Within harmonic transition-state theory on optB88-vdW//rev-vdW-DF2, the elementary step Ti(C₆H₆)₂* → Ti(C₆H₆)* + C₆H₆* on the Si-terminated C54-TiSi₂(111) slab bearing 5.5 I per nm² (surface cell area 1.82 nm²) (remark: the same calculation in rev-vdW-DF2 missed its lab check on clean surfaces' barriers; DFT didn't follow the whole path; may be too fast, as any rise to the separated fragments isn't counted) is found to have a log10 of the forward rate constant in s⁻¹ (200 °C) of 10.0, a log10 of the forward rate constant in s⁻¹ (300 °C) of 10.5, a log10 of the forward rate constant in s⁻¹ (400 °C) of 10.9 and a log10 of the reaction probability per collision from the gas (300 °C, if the layer doesn't block it) of 0.0.

Within DD-r²SCAN, a nearest-neighbor F_O–V_O pair in alpha-Al₂O₃ [R3̄c] (total magnetic moment 0 μB for q = +3 and 1 μB for q = +2, metastable configuration at q = +3) (remark: the pair isn't bound at some charges) is found to have a transition level above valence band (+3/+2) of 4.11 eV and a transition level below conduction band (+3/+2) of 6.04 eV.